Calculated properties

HI adsorbed on the (0001) surface of ruthenium precovered with 1.3 dmpd per nm², 1.59 nm² cell, dmpd: 2,4-dimethylpentadienyl
functional: rev-vdW-DF2
remark: an adsorbed state may be short-lived
sum of net atomic Bader charges over the adsorbate: 0.00 e
ΔWF on adsorption: -0.15 eV
highest harmonic vibrational frequency of the adsorbate: 1451 cm⁻¹

reaction NiCp(NO)* → Ni(Cp)* + NO* on Al-terminated NiAl(100)
functional: harmonic transition-state theory on RPBE//rev-vdW-DF2
remark: an adsorbate's ring lies on the surface, and has nearly left its metal; it probably has a faster way to split; no saddle, as the path falls straight to the products
log10(k_1/s⁻¹), forward step, T = 200 °C: 12.3
log10(k_1/s⁻¹), forward step, T = 300 °C: 12.3
log10(k_1/s⁻¹), forward step, T = 400 °C: 12.4